Simulation summary

formula & symmetry & system & functional & result \\
\hline
MgCdGe$_{2}$P$_{4}$ & I-4 & - & Boltzmann equation in r2SCAN+rVV10 & relative coherence contribution to the lattice thermal conductivity at 300 K (BTE, r2SCAN) 0.53 %; r2SCAN+rVV10 anisotropy ratio (max/min) of the lattice thermal conductivity at 300 K 1.08; smallest principal value of the lattice thermal conductivity tensor at 300 K from r²SCAN with van der Waals interactions 12.83 W m-1 K-1; average frequency-normalised phonon broadening at 300 K from r2SCAN including dispersion interactions 0.7 %; mean κ$_{lat}$ at T = 300 K obtained by solving the phonon Boltzmann equation with r2SCAN force constants 13.55 W m-1 K-1 \\
ZnSnSbP & Cc & - & r²SCAN & net magnetic moment μ 0.00 μ_B/atom \\
Sr4GaSi3 & Pmm2 & - & r²SCAN & net magnetic moment μ 0.00 μ_B/atom \\
LiZr2S4 & Fd-3m & - & r2SCAN+rVV10, from the Fermi surface & average plasma frequency ω$_{p}$ 2.61 eV \\
Sc$_{2}$Cu$_{2}$P$_{3}$ (scandium copper phosphide) & R-3m & - & r²SCAN & computed band gap 0.00 eV \\
Rh$_{4}$Si$_{3}$As & Pm & - & r²SCAN & mean atomic volume 14.3 Å^3/atom \\
Sc$_{2}$SiS & R-3m & - & r2SCAN+rVV10 & enthalpy of formation -1.45 eV atom⁻¹ \\
Y-Zr-Rh compound Y$_{4}$ZrRh$_{5}$ & P4/mmm & (110) facet & r²SCAN & vacuum work function 3.60 eV \\
Cu$_{2}$TiSe$_{3}$ (copper titanium selenide) & C2/m & - & r²SCAN & BTE-calculated LTC along the a axis at 300 K using r2SCAN 2.11 W m-1 K-1; κ$_{L}$ along b at 300 K (r2SCAN, phonon BTE) 2.87 W m-1 K-1; lattice thermal conductivity along the c axis at 300 K (BTE, r2SCAN) 1.74 W m-1 K-1; phonon MFP at 50% of cumulative κ$_{L}$ at 300 K from the Boltzmann transport equation with r2SCAN 51.1 nm; direction-averaged phonon thermal conductivity of the isotopically pure crystal at 300 K from the Boltzmann transport equation with r2SCAN 2.28 W m-1 K-1; relative weight of four-phonon processes in the scattering of heat-conducting phonons at 300 K (r2SCAN Boltzmann transport) 8.7 % \\
Cu2As & P4/nmm & - & r2SCAN+rVV10 & lowest principal plasma energy 5.39 eV; second-largest principal plasma energy ħω_p as a fraction of the largest 1; integrated solar absorptance A$_{sol}$ of an optically flat surface 38 %; light transmittance τ$_{v}$ of a layer of thickness 10 nm under daylight illumination 47 %; plasmonic quality factor −ε$_{1}$/ε$_{2}$ at 633 nm 0.14; spectral reflectance at 633 nm 51 % \\
diamond cubic Si & - & - & time-dependent r2SCAN & main EELS peak energy (TDDFT) 16.9 eV \\
Mg-Ni-Al compound MgNi$_{4}$Al$_{3}$ & R-3m & - & r²SCAN & incompressibility 152 GPa \\